First-principles data

1. YMgAuO₃ (space group P3m1, trigonal): r²SCAN mass per unit volume 6.69 g/cc, energy above the convex hull of competing phases 94 meV atom⁻¹, atomization energy per atom 5.53 eV per atom
2. CaScCF (space group R-3m): r²SCAN mass per unit volume 2.80 g/cc, atomization energy per atom 5.24 eV per atom, DOS at the Fermi level 0.105 per eV per atom
3. Ga₂NbO₅ (space group Pc, monoclinic): r²SCAN mass per unit volume 5.50 g/cc, energy above the convex hull of competing phases 27 meV atom⁻¹, atomization energy per atom 5.63 eV per atom
4. CoGa2VTe6 (space group R-3m): r2SCAN+rVV10 mass per unit volume 6.23 g/cc, energy above the convex hull of competing phases 55 meV atom⁻¹, atomization energy per atom 3.43 eV per atom, DOS at the Fermi level 0.30 per eV per atom
5. K4Ag6BaF24 (space group I4): r²SCAN mass per unit volume 3.80 g/cc, energy above the convex hull of competing phases 42 meV atom⁻¹, atomization energy per atom 3.16 eV per atom
6. K₂Cd₄MnO₄(ClO₄)(OH)₈ (space group P1, triclinic): r²SCAN mass per unit volume 3.56 g/cc, energy above the convex hull of competing phases 38 meV atom⁻¹, atomization energy per atom 3.46 eV per atom
7. Ni₂GaAlS₅ (space group P6₃mc, hexagonal): r2SCAN+rVV10 mass per unit volume 3.82 g/cc, energy above the convex hull of competing phases 7 meV atom⁻¹, atomization energy per atom 4.36 eV per atom
8. HfZr₃C₂ (space group P6₃/mmc, hexagonal): r²SCAN mass per unit volume 7.87 g/cc, energy above the convex hull of competing phases 44 meV atom⁻¹, atomization energy per atom 7.15 eV per atom, DOS at the Fermi level 0.46 per eV per atom
9. ZrNb₃Mn₆Fe₂ (space group P3m1, trigonal): r²SCAN mass per unit volume 7.89 g/cc, energy above the convex hull of competing phases 44 meV atom⁻¹, atomization energy per atom 4.51 eV per atom, DOS at the Fermi level 0.71 per eV per atom
10. MgSc₂TaS₆ (space group C2/m, monoclinic): r2SCAN+rVV10 mass per unit volume 4.01 g/cc, energy above the convex hull of competing phases 48 meV atom⁻¹, atomization energy per atom 5.47 eV per atom, DOS at the Fermi level 0.21 per eV per atom
11. Pt₂TiGe (space group Pmm2, orthorhombic): r²SCAN mass per unit volume 12.80 g/cc, energy above the convex hull of competing phases 100 meV atom⁻¹, atomization energy per atom 5.75 eV per atom, DOS at the Fermi level 0.48 per eV per atom
12. Cs₄BiCu₆SbF₂₂ (space group Cm, monoclinic): HSE06 mass per unit volume 4.59 g/cc, energy above the convex hull of competing phases 17 meV atom⁻¹